formula & case & functional & remark & Fermi contact term for ⁶⁹Ga [MHz] & dipolar hyperfine coupling T(⁶⁹Ga) (A∥ = A_iso + 2T) [MHz] \\
\hline
Ga1 N1 & cadmium–sulfur defect pair (Cd_Ga–S_N), charge +1, spin 1/2, about C1 symmetry, nucleus: Ga with 4 N at 1.93 to 1.95 Å, 1.95 Å from the atom with the most spin, the lower in isotropic coupling's size of 2 such & DD-PBE0 on HSE06 geometries & the isotropic part lacks core polarization & -71.2 & 1.73 \\